Calculated properties

r²SCAN+rVV10 gives a Br-on-S substitution (site 4 of 4) in ReVW2S8 [Pmm2] (1 out of 16) a substitution energy of 1.26 eV. r²SCAN+D4 gives a Zn-on-In substitution (site 1 of 6) in In6N3PAs2 [P3m1] (1 out of 18) a substitution energy of -0.13 eV. HSE06 hybrid DFT gives Sr substituting for Ba in Ba2IrGaN [P4/mmm] (1 in 12) (remark: doubtful: it includes the strain energy of another functional's geometry) a substitution energy of 0.04 eV. WC gives a Bi-on-Al substitution in CsCl-type ruthenium aluminide (1 out of 16) (remark: doubtful: it includes the strain energy of another functional's geometry) a substitution energy of 2.75 eV. DFT (PBEsol) gives a Na substitutional (site 2 of 3) in open-framework silicon (Si24) (1 out of 36) a substitution energy of 2.64 eV. HSE06 hybrid DFT predicts that an Ir-on-Co substitution in CoW [P63/mmc] (1 out of 18) has a substitution energy of -1.01 eV. DFT (PBEsol) predicts that a Ga-on-Ge substitution in GeSi5 [Amm2] (1 out of 12) has a substitution energy of 0.30 eV. optB88-vdW predicts that a Nb-on-Fe substitution in CuAl2-type iron distannide (1 out of 8) (remark: not the ground state; doubtful: it includes the strain energy of another functional's geometry) has a substitution energy of -0.09 eV. r2SCAN meta-GGA predicts that a Rb-on-K substitution in potassium tritelluride (K2Te3) [Pnma] (1 out of 24) has a substitution energy of -0.01 eV. AM05 gives V substituting for Sn in NiAs-type SnCu [P63/mmc] (1 in 16) (remark: doubtful: it includes the strain energy of another functional's geometry) a substitution energy of 2.04 eV. HSE06 hybrid DFT gives a Mg-on-Ca substitution (13-fold site) in In2Ca4O [I41/amd] (1 out of 16) a substitution energy of 0.71 eV. r²SCAN+D3(BJ) gives a Sb-on-Se substitution (site 2 of 3) in Ba6SSe5 [C2/m] (1 out of 20) (remark: doubtful: it includes the strain energy of another functional's geometry) a substitution energy of 3.51 eV. HSE06 hybrid DFT gives a Pt-on-Ru substitution in Ru2Sc3Mg [P4/mmm] (1 out of 8) (remark: doubtful: it includes the strain energy of another functional's geometry) a substitution energy of -1.51 eV. r²SCAN+rVV10 gives a Zr-on-vanadium substitution (site 1 of 2) in MoV5Si2 [P-4m2] (1 out of 20) a substitution energy of 1.53 eV. DFT (PBEsol) gives a Cd-on-Sn substitution (site 1 of 3) in Sn6Nb6Ca [P6/mmm] (1 out of 12) a substitution energy of 1.54 eV. rev-vdW-DF2 gives a Sr-on-Ca substitution in Sn2Ir2Ca [Cmme] (1 out of 6) (remark: doubtful: it includes the strain energy of another functional's geometry) a substitution energy of -0.15 eV. SevenNet-0 (machine-learned potential) predicts that an Al-on-In substitution (site 1 of 4) in In2SeS [P63mc] (1 out of 24) (remark: doubtful: it includes the strain energy of another functional's geometry) has a substitution energy of -0.47 eV. PET-OMat-S (machine-learned potential) gives a Co-on-Ni substitution in NiCr2B2 [Immm] (1 out of 7) a substitution energy of -0.09 eV. DFT-LDA predicts that a Hg-on-Au substitution (5-fold site) in AlZn4Au3Sr2 [C222] (1 out of 9) (remark: doubtful: it includes the strain energy of another functional's geometry) has a substitution energy of 0.53 eV. DFT-LDA gives W substituting for Mo in scheelite-type CaMoO4 [I41/a] (1 in 8) (remark: doubtful: it includes the strain energy of another functional's geometry) a substitution energy of -0.26 eV. HSE06 hybrid DFT gives Ga substituting for Al in Heusler ScPd2Al [Fm-3m] (1 in 8) (remark: doubtful: it includes the strain energy of another functional's geometry) a substitution energy of 0.25 eV. PET-OMat-S (machine-learned potential) predicts that an Al-on-Ni substitution in trinickel silicide (Ni3Si) [P63/mmc] (1 out of 18) has a substitution energy of -0.52 eV. r2SCAN meta-GGA predicts that a Si-on-O substitution in calcium oxide (CaO) (1 out of 16) has a substitution energy of 11.17 eV. r2SCAN meta-GGA gives a Sn-on-In substitution in InCuMg2Se4 [Cm] (1 out of 6) a substitution energy of 1.29 eV. DFT (PBEsol) predicts that a Co-on-Ni substitution in GaNiIrMg [F-43m] (1 out of 8) has a substitution energy of 0.32 eV. r2SCAN meta-GGA gives a Cr-on-P substitution in chalcopyrite-type CuPN2 (1 out of 8) a substitution energy of -0.06 eV. HSE06 hybrid DFT predicts that an As-on-Si substitution in Au2YSi2 [I4/mmm] (1 out of 10) (remark: doubtful: it includes the strain energy of another functional's geometry) has a substitution energy of 0.37 eV. PET-OMat-S (machine-learned potential) gives In substituting for Zn in MgHg2ZnS4 [R3m] (1 in 4) a substitution energy of 0.41 eV. r²SCAN+SOC gives a Sb-on-Al substitution (site 1 of 2) in D022 tantalum trialuminide [I4/mmm] (1 out of 27) a substitution energy of 2.48 eV. DFT (PBEsol) gives a La-on-Y substitution in Ru2YCP [C2/c] (1 out of 6) a substitution energy of 0.43 eV. DFT (PBEsol) predicts that a Si-on-Al substitution (next to 4 P) in Al4P3As [P-4m2] (1 out of 16) has a substitution energy of 1.49 eV. vdW-DF-cx gives a Cd-on-Ag substitution (next to 8 Ag and 4 Ga) in AlGaAg6 [P4/mmm] (1 out of 24) (remark: doubtful: it includes the strain energy of another functional's geometry) a substitution energy of 0.03 eV.